Computed values

Crystal	Symmetry	Case	Theory	Remark	Result
tetragonal K3RbO2	P-4m2	-	PET-OMAD-S (machine-learned potential)	-	volume 22.2 Å³/atom
tetragonal InPdIrSc	I-4m2	-	r2SCAN+SOC	-	density of states within about 0.2 eV of the Fermi level 0.411 states/eV per atom
monoclinic TiSe2Br2	C2/m	on the lattice of ZrSe2Br2	HSE03+SOC	-	calculated band gap 1.51 eV
tetragonal Ni2LaP2	I4/mmm	+1% biaxial strain in the (001) plane	r2SCAN	-	density of states within about 0.2 eV of the Fermi level 0.377 states/eV per atom; Drude plasma energy (mean over directions) 4.109 eV; Drude plasma energy (in the basal plane) 3.931 eV; Drude plasma energy (along c) 4.442 eV; resistivity times mean free path, ρλ (mean over directions) 15.28 10⁻¹⁶ Ω m²; resistivity times mean free path, ρλ (in the basal plane) 16.90 10⁻¹⁶ Ω m²
1T-SiTe2	P-3m1	-	rVV10	-	density of states within about 0.2 eV of the Fermi level 0.527 states/eV per atom; mean Fermi velocity 5.024 10⁵ m/s
tetragonal Bi4GaIn3	P-4m2	-	vdW-DF2	-	energy of formation -0.03 eV/atom
HfMoS2Te2	P3m1	-	vdW-DF	-	density of states within about 0.2 eV of the Fermi level 0.321 states/eV per atom
trigonal WZr2N3	P-3m1	-	r2SCAN	-	resistivity times mean free path, ρλ (along c) 8.537 10⁻¹⁶ Ω m²
Ni2B	I4/mcm	-1.2% uniaxial strain along [001]	PBEsol	-	density of states within about 0.2 eV of the Fermi level 0.621 states/eV per atom; energy relative to the unstrained cell 1.193 meV/atom; uniaxial stress, positive in tension -3.688 GPa
monoclinic In3Sc6CdMg2	C2/m	-1.2% biaxial strain in the (100) plane	PBEsol	-	volume 21.4 Å³/atom
monoclinic In2SSe2	C2/m	-	TASK	-	calculated smallest direct gap 1.402 eV
rhombohedral PtN2O2	R-3m	+4.5% biaxial strain in the (0001) plane	BEEF-vdW	-	energy relative to the unstrained cell 36.00 meV/atom; mean in-plane stress, positive in tension 8.200 GPa
tetragonal InFeMn2	P4/mmm	-	PBEsol+DMFT	-	calculated band gap 0.00 eV
hexagonal NiNbB	P-62m	-	HSE06	doubtful: it includes the strain energy of another functional's geometry	energy of formation -0.55 eV/atom
orthorhombic SnCs2Sb2	Ibam	-	PBEsol	doubtful	static permittivity 12.4
monoclinic Zn2Ba3P4	C2/m	-	PBEsol	-	volume 24.8 Å³/atom